Q: What does rev-vdW-DF2 give for the reaction SiCl4* → SiCl3* + Cl* on Ni/Si-terminated NiSi(111) precovered with 1.9 dmap per nm² (1.54 nm² cell, dmap: 1-dimethylamino-2-propoxide) (remark: the layer has a lower arrangement that the search missed; DFT didn't follow the whole path)?
A: The silicon-chlorine distance in the activated complex (bond being broken) is 2.10 angstrom, the absolute value of the transition-state imaginary frequency, frozen slab is 96 cm^-1, the net Bader charge on the adsorbate in the activated complex is -0.26 e and the zero-point energy correction to the forward activation energy is -0.02 eV.

Task: estimate the r2SCAN ΔSCF on r2SCAN+rVV10 geometries result for an O atom (in C4FeO4; bonded to C; one of 4 alike) of the adsorbed product of the step Fe(CO)5 → Fe(CO)4* + CO on β-Si$_{3}$N$_{4}$ (0001) facet functionalized with NH$_{2}$ at 6.0/nm² and NH at 6.0/nm² (adsorption density 0.67 nm⁻²) (remark: not checked against measurements; the product may have lower forms).
Answer: ΔE$_{IS}$(O 1s) relative to O bonded to C in gaseous Fe(CO)$_{5}$, averaged over 5 such O atoms -1.82 eV